Compound  Space group  Case  Method  Remark  Result
Co4Pd(11-20) slab  R-3m  t_film = 8.9 Å  r²SCAN  -  E_vac − EF 4.47 eV
USbTe  P4/nmm  neutral tellurium monovacancy (V(Te)), 24-atom supercell, referenced to the pure elements  HSE  doubtful: it includes the strain energy of another functional's geometry  formation enthalpy 2.92 eV
La3Pt2NiZnSn2(010) slab  Amm2  t_film = 12.9 Å  GGA-PBEsol  -  E_vac − EF 2.75 eV
MgCdZn2Te4  R3m  neutral cadmium-on-zinc antisite defect (Cd(Zn)) (site 1 of 2), cell size N_atoms = 32  HISS  -  theoretical widest gap in the density of states around EF 2.213 eV; theoretical energy gap between occupied and unoccupied states 2.213 eV
SrPtGa(11-20) slab  P-6m2  t_film = 8.6 Å  MGGAC  doubtful  E_vac − EF 3.36 eV
Sr3V2O8  C2  -  BLYP  doubtful: it includes the strain energy of another functional's geometry  heat of formation -3.14 eV per atom
MnCrIr6  P-6m2  -  GGA-PBEsol  -  bulk elastic modulus 338 GPa
Hf2TaS3Te3  Cm  -  r2SCAN+D3(BJ)  -  unit-cell parameter a 14.36 Å; lattice parameter b 3.682 Å; unit-cell parameter c 9.498 Å; mass per unit volume 7.237 g/cm^3; mean nearest-neighbour distance 2.604 Å; conventional unit cell angle β 111.7 °
InGa2Sn  P4/nmm  (100) surface, 4.9 Å film  GGA-PBEsol  -  E_vac − EF 4.33 eV
Hf2RuZn(110) slab  P4/mmm  t_film = 13.6 Å  HSE  -  E_vac − EF 4.36 eV
tetragonal BaWO4  -  ruthenium-for-tungsten substitution (Ru(W)), substitution level 1/8  GGA-PBEsol  -  M_tot per cell 2 μ_B; max. atomic spin moment ms 0.863 μ_B
NiSn2(010) slab  Pnma  t_film = 8.0 Å  HSE  -  E_vac − EF 4.44 eV
Mg3Rh3In  R-3m  -  LDA  -  density of electronic states g(E) within roughly 0.4 eV on either side of the Fermi level 0.307 states/eV per atom
ScWO4  Cmmm  -  GGA-PBEsol  without LO-TO splitting  maximum zone-center phonon frequency (no LO-TO splitting) 817 1/cm
BaCaZnSb2  Cmc2_1  neutral zinc-on-calcium antisite defect (Zn(Ca)), cell size N_atoms = 30  r²SCAN  -  average outward movement of the atoms coordinating the defect site -0.044 Å; greatest distance moved by any host atom 0.308 Å
MoAs  P3m1  -  r²SCAN  -  unit-cell parameter a 3.349 Å; unit-cell parameter c 3.324 Å
Cr3Pd7  C2/m  -  GGA-PBEsol  not the ground state  density of electronic states g(E) within roughly 0.2 eV on either side of the Fermi level 1.173 states/eV per atom; near-EF spin polarization 65.39 %; arithmetic mean of the Voigt and Reuss shear moduli 78.95 GPa; polycrystalline Young's modulus (Hill) 206.6 GPa; max. atomic spin moment ms 2.950 μ_B; ν_VRH 0.308
Hf4AuGaN2  P-6m2  -  GGA-PBEsol  -  density of electronic states g(E) within roughly 0.2 eV on either side of the Fermi level 0.368 states/eV per atom; arithmetic mean of the Voigt and Reuss shear moduli 96.61 GPa; polycrystalline Young's modulus (Hill) 245.7 GPa; C11 297.3 GPa; C12 98.78 GPa; C13 129.7 GPa
Pt3TeSe2S3  Cm  -  HSE06+D3(BJ)  doubtful: it includes the strain energy of another functional's geometry  heat of formation -0.46 eV per atom
ScNbGe  P4/nmm  (001) surface, 22.1 Å film  HSE  doubtful: it includes the strain energy of another functional's geometry  E_surf 1.11 J m-2
Cu6Zn  R-3  -  BEEF-vdW  -  density of electronic states g(E) within roughly 0.2 eV on either side of the Fermi level 0.268 states/eV per atom
Mn2Pt2Ni7  C2/m  -  r²SCAN  -  average distance between Mn and its 12 nearest neighbours 2.574 Å
HfZr2SnS8  P3m1  antimony-for-sulfur substitution (Sb(S)) (site 1 of 8), substitution level 1/24  LDA  doubtful: it includes the strain energy of another functional's geometry  energy of substitution 2.17 eV
Li3ScB2O6  P2_1/c  silicon-for-boron substitution (Si(B)), substitution level 1/8  HSE  -  theoretical widest gap in the density of states around EF 4.189 eV; theoretical energy gap between occupied and unoccupied states 2.087 eV; M_tot per cell 1 μ_B; max. atomic spin moment ms 0.185 μ_B